schiavinatoite (NbBO₄)
functional: evGW0
calculated energy gap: 4.59 eV